Calculated properties

Crystal  Space group  Case  experiment  Method  Result
orthorhombic Ba2Nb3O9  Cmmm  -  -  r2SCAN  magnetization M 0.00 μB per atom
trigonal NiMnTe2  P-3m1  double counting: fixed, kelvin: 600  -  PBEsol+DMFT at 600 K with a fixed double counting, paramagnetic  band gap of the paramagnetic state from DMFT 0.0 eV; largest long-lived local moment of the paramagnet along a single axis from dynamical mean-field theory 3.9 μB; largest unscreened (instantaneous) local moment along one axis within DMFT 3.97 μB
trigonal CaCu2Te2  P-3m1  -  -  r2SCAN  ΔEf -0.73 eV per atom
tetragonal LaMg2H7  P41212  -  -  HSE06  calculated Eg 3.44 eV
elpasolite K2NaScF6  -  -  -  HSE06  calculated smallest direct gap 9.29 eV
monoclinic AlSbBr6  Cm  -  -  DD-RSH-CAM with spin-orbit coupling  calculated Eg 4.12 eV
tetragonal KH4F5  P422  -  -  r2SCAN+rVV10  magnetization M 0.00 μB per atom
orthorhombic Cs3V2Br7  Cmmm  -  -  r2SCAN  largest atomic magnetic moment 2.48 μB; magnetization 0.00 T; energy advantage of parallel spin alignment over the best alternative arrangement -130 meV per magnetic atom
monoclinic BeMnSiO4  Pc  -  -  PBE  calculated density 3.28 g/cm³; crystal binding energy relative to isolated atoms 5.85 eV per atom
MnCo2B3  Pnma  -  -  r2SCAN  largest atomic magnetic moment 2.35 μB; magnetization 0.00 T; absolute DOS spin polarization at EF 0.0 %; energy advantage of parallel spin alignment over the best alternative arrangement -9 meV per magnetic atom
triclinic (C2H7N)(C2N2S4)  P1  -  -  r2SCAN+D4  mean atomic volume 14.2 A^3/atom
CoNiBe3  P4/mmm  -  -  r2SCAN  calculated Eg 0.00 eV
monoclinic (H3O)UO2(PO4)  Pc  -  -  r2SCAN+rVV10  ΔEf -2.19 eV per atom
PCl9  C2  -  -  r2SCAN+rVV10  magnetization M 0.00 μB per atom
AlP3O9  R-3  -  AlP3O9 (phase not stated): density 2.78 g/cm³ (298 K)  r2SCAN+rVV10  calculated density 2.04 g/cm³; formation energy with respect to competing phases 42 meV per atom; crystal binding energy relative to isolated atoms 5.63 eV per atom
tetragonal Li2MgGe5  I-42d  -  -  HSE06  calculated Eg 0.64 eV